DFT results

[PBEsol ΔSCF on r2SCAN+rVV10 geometries] hydroxylated monoclinic HfO2(-111), with 2.3 terminal OH and 2.3 bridging OH per nm², Hf atom (bonded to 4 O, and to 2 O of the surface) of intact adsorbed Hf(OiPr)4, coverage 0.57 per nm² (remark: not checked against measurements; less sure for a transition metal in a compound): core-level Hf 4f7/2 binding-energy shift (relative to Hf bonded to 4 O in gaseous Hf(OiPr)4) = -0.16 eV